Simulation summary

[r2SCAN meta-GGA] CsRb2IrF6 (space group Pmmn): mean Bader charge (Cs) = 0.93 e, mean Bader charge (Rb) = 0.91 e, mean Bader charge (Ir) = 1.68 e, mean Bader charge (F) = -0.74 e
[r2SCAN meta-GGA] tetragonal Co2 Ge1 Pt2 Si1 (space group P4mm, no. 99): mean Bader charge (Co) = -0.03 e, mean Bader charge (Pt) = -0.62 e, mean Bader charge (Ge) = 0.29 e, mean Bader charge (Si) = 1.00 e
[r2SCAN meta-GGA] hexagonal Ag1 Al3 Ca2 (space group P63/mmc, no. 194): mean Bader charge (Ca) = 1.30 e, mean Bader charge (Ag) = -1.58 e, mean Bader charge (Al) = -0.34 e
[r2SCAN meta-GGA] Sr2NiSbN (space group P4/mmm): mean Bader charge (Sr) = 1.40 e, mean Bader charge (Ni) = 0.15 e, mean Bader charge (Sb) = -1.50 e, mean Bader charge (N) = -1.45 e